DFT results

According to HSE, the (001) face of cobalt antimony sulfide (CoSbS) (Pbca) (Sb-terminated, with Co beneath, from the bulk band edges) has an ionization energy of 5.5 eV. At the r2SCAN+rVV10 with HSE06 band edges level, F on Te's site in MgCd3Te4 (P-43m) shows a transition level above valence band (+1/-1) of 1.35 eV and a transition level below conduction band (+1/-1) of 0.64 eV. According to r²SCAN, the (111) NbCuF6 surface (Fm-3m) (terminated by half a layer of Cu, with 3 F beneath, from the bulk band edges) has an electron affinity of 4.3 eV. According to r²SCAN, a random mixed crystal of ZnxMg1−xGeO3 (x = 0.125) (R-3) has a formation energy of -2.3 eV/atom. At the r²SCAN level, V_Zn^× in ZnLaSbO (P4/nmm) (Zn-rich) shows a unrelaxed formation energy of 0.77 eV and a change of net moment of 0.0 μB. According to r2SCAN+rVV10 with HSE06 band edges, Mg_In in diindium triselenide (In2Se3) (Imm2) (remark: further charges may be stable) has a transition level above valence band (0/-1) of 0.52 eV and a transition level below conduction band (0/-1) of 0.61 eV. According to HSE, Fe_Mo in BaMo4O16P2 (I-42m) (remark: further charges may be stable) has a transition level above valence band (0/-1) of 0.73 eV and a transition level below conduction band (0/-1) of 2.48 eV. At the r²SCAN level, V_Hf^× in ordered Hf0.5Ti0.5O2 (P-1) (Hf-rich) shows a unrelaxed formation energy of 19.04 eV and a change of net moment of 2 μB. At the r²SCAN level, V_Pt^× in Cu5Pt2 (C2/m) (Pt-rich) shows a unrelaxed formation energy of 1.60 eV and a change of net moment of 0.0 μB. According to r2SCAN+rVV10 with HSE06 band edges, Se_Cd in ordered CdSe0.2S0.8 (R3m) (site 3a at 0 0 0.8) (remark: further charges may be stable) has a zero phonon line (electron capture at charge +1) of 1.37 eV, a relaxation energy (electron capture at charge +1) of 0.60 eV, a mean phonon energy (electron capture at charge +1) of 24 meV, a lower bound on the Huang Rhys factor (electron capture at charge +1) of 25.1, a classical barrier to nonradiative capture (electron capture at charge +1) of 0.25 eV and an emission peak if radiative (electron capture at charge +1) of 0.77 eV. At the r2SCAN+U+rVV10 level, Ge2MoF8 (P-1) shows a magnetisation of 0.15 T. According to r²SCAN, the (101) chalcopyrite CuTlS2 surface (terminated by half a layer of S, with Tl beneath) has a tensile surface stress averaged over directions of 0.8 N/m. According to r2SCAN+rVV10, the (010) InCdAgSe3 surface (Cm) (InCdAgSe3-terminated, with InCdAgSe3 beneath) has an outer atoms move out from slab middle (Ag) of -0.65 Å, an outer atoms move out from slab middle (Cd) of -0.57 Å and an outer atoms move out from slab middle (In) of -0.57 Å. According to r2SCAN on a learned potential's paths, barium vacancy diffusion in CuNiBa6 (P-31c) (path: the easiest that leads in all three directions) has a migration barrier in all three directions of 0.42 eV. At the r²SCAN level, the (001) AgCaBa surface (P2_1/c) (Ca-terminated, with Ba beneath) shows a tensile surface stress averaged over directions of 0.6 N/m. At the DD-RSH-CAM level, V_S in GaBi3S6 (Cmc2_1) (site 8b at 0.16 0.03 0.29) (remark: further charges may be stable) shows a transition level above valence band (+2/0) of 1.61 eV and a transition level below conduction band (+2/0) of 0.51 eV.